Formula; Symmetry; Method; Result
Cs2Pb(SeO3)2; R-3m; r2SCAN shifted to the HSE06 gap+SOC; "ordinary index n_o at 589 nm (E ⊥ c) 1.95; refractive index for 589 nm light polarised parallel to the c-axis 1.82"
La5Pd2Ge; I4/mcm, tetragonal; DFT (r2SCAN); "saturation magnetisation μ_0M_s 0.020 T; degree of spin polarisation at the Fermi energy 11 %"
Sc6Ni2As; Immm; DFT (r2SCAN); "saturation magnetisation μ_0M_s 0.027 T; degree of spin polarisation at the Fermi energy 10 %"
Sc8FeGa2; C2/m; DFT (r2SCAN); "(ρλ)_max (worst transport axis) 43.4 ×10⁻¹⁶ Ω m²; spin polarisation of the current 12 %"
CoRh2; Cm, monoclinic; DFT (r2SCAN); "(ρλ)_max (worst transport axis) 9.84 ×10⁻¹⁶ Ω m²; spin polarisation of the current -1 %"
Cs4K2CuSi2O8; P4_2/mnm, tetragonal; DFT (r2SCAN); "K/μ 2.49; longitudinal sound velocity 3.85 km s⁻¹; transverse elastic wave velocity v_t 1.97 km s⁻¹; average speed of sound 2.21 km s⁻¹; Debye temperature 243 K; κ_min 0.59 W/(m·K)"
LaRhPdSn; P-3m1; DFT (r2SCAN); "4d orbital population per Pd atom (occupied states) 9.3; mean energy of the filled palladium 4d states measured from the Fermi level -3.21 eV; 5s orbital population per Sn atom (occupied states) 1.3; mean energy of the filled tin 5s states measured from the Fermi level -8.01 eV; 5p orbital population per Sn atom (occupied states) 2.7; mean energy of the filled tin 5p states measured from the Fermi level -3.04 eV"
Pt4GaBi5; C2/m, monoclinic; DFT (r2SCAN); "electric field gradient (EFG) V_zz at gallium nuclei 11.0 ×10²¹ V/m²; quadrupole asymmetry parameter for gallium 0.06; Ga quadrupolar coupling constant C_Q (absolute value) 45.5 MHz; highest Ga NQR frequency 22.8 MHz"
BaMo2(P2O7)2; C2/c, monoclinic; r2SCAN+U; electron effective mass m* 3.80 m_e
Cs3NaSn4; Cmcm, orthorhombic; DFT (r2SCAN); "electric field gradient (EFG) V_zz at sodium nuclei -1.61 ×10²¹ V/m²; quadrupole asymmetry parameter for sodium 0.03; Na quadrupolar coupling constant C_Q (absolute value) 4.06 MHz; highest Na NQR frequency 2.03 MHz"
C28H28N4O2S2; P-1, triclinic; r2SCAN+rVV10; "distance to the convex hull 204 meV/atom; E_coh 4.95 eV atom⁻¹; density 1.40 g/cm^3"
ZrTa(PO4)3; R3c, rhombohedral; r2SCAN shifted to the HSE06 gap; "direct optical absorption onset E_onset at 1 μm⁻¹ 5.54 eV; calculated absorption onset relative to the band gap 0.04 eV; direct optical absorption onset E_onset at 10 μm⁻¹ 5.82 eV; direct absorption coefficient at 589 nm 0.00 per μm; maximum theoretical PV efficiency for a 0.5-micrometer-thick absorber (direct absorption only) 0.0 %"